1. MoPd5 (010) surface (No. 65), 17.4 Å film: MS-B86bl (remark: doubtful: it includes the strain energy of another functional's geometry) γ_surf 1.45 J m⁻²
2. TaZn3 (No. 123), substitutional W impurity at the Ta site (W_Ta), 1 in 8: r2SCAN meta-GGA (remark: doubtful: it includes the strain energy of another functional's geometry) ΔE_sub 0.98 eV
3. GdLuO3 (001) surface (No. 62), 8.4 Å film: DFT (PBEsol) maximum site-projected spin moment 6.867 Bohr magnetons
4. Li2BeGeSe4 (No. 82): DFT (PBEsol) mean atomic volume 21.4 Å³/atom